Computed values

When a neutral Se vacancy (next to 3 As) in a sheet of BiAsSe3 (45-atom cell) is calculated with HSE06 hybrid DFT (remark: doubtful), the work function is 4.4 eV. When a thin (110)-oriented layer of La3AuZn2 (≈8 Å thick, Au → Cu substitution at the outermost Au sites) is calculated with HSE06 hybrid DFT, the work function is 3.0 eV.